Formula  Symmetry  System  Method  Remark  Result
Heusler LuNi2Sn  Fm-3m  -  GGA-PBEsol  -  bulk modulus 135 GPa
orthorhombic Ti3Mg5  Pmmm  -  r²SCAN  doubtful: it includes the strain energy of another functional's geometry  E_form 0.13 eV atom⁻¹
tetragonal TiMnIrNi  P42/mmc  -  r2SCAN+rVV10  -  calculated bandgap energy 0.00 eV
SnInO4  I-4m2  -3.6% biaxial strain in the (110) plane, other dimensions held  r²SCAN  doubtful  E_strain 34.44 meV atom⁻¹